Calculated properties

zinc-blende indium monophosphide, H interstitial defect, charge 0, spin 1/2, about C3v symmetry, nucleus: P with 4 In at 2.55 to 2.58 Å, 2.58 Å from the atom with the most spin, mean of 3 alike by PBEsol on HSE06 geometries (remark: this charge is never the stable one; the isotropic part lacks core polarization; in a test radical the isotropic part was over 25% off the all-electron value) → isotropic ³¹P hyperfine coupling a 160 MHz, axial ³¹P hyperfine coupling b (A∥ = a + 2b) 17.7 MHz
zinc-blende GaP [F-43m], Mg on Ga's site next to O on P's site, charge -1, spin 1/2, about Cs symmetry, nucleus: P with 4 Ga at 2.35 to 2.36 Å, 5.95 Å from the atom with the most spin, mean of 2 alike by DD-PBE0 on HSE06 geometries (remark: the isotropic part lacks core polarization) → isotropic ³¹P hyperfine coupling a 67.6 MHz, axial ³¹P hyperfine coupling b (A∥ = a + 2b) 5.75 MHz
wurtzite gallium mononitride [P6₃mc, No. 186], B–P defect pair (B(Ga)–P(N)), charge +1, spin 1/2, about Cs symmetry, nucleus: P with 1 B at 2.15 Å and 3 Ga at 2.25 to 2.26 Å, part of the defect and with the most spin by PBEsol on HSE06 geometries (remark: this charge is never the stable one; the isotropic part lacks core polarization; in a test radical the isotropic part was over 25% off the all-electron value) → isotropic ³¹P hyperfine coupling a 163 MHz, axial ³¹P hyperfine coupling b (A∥ = a + 2b) 111 MHz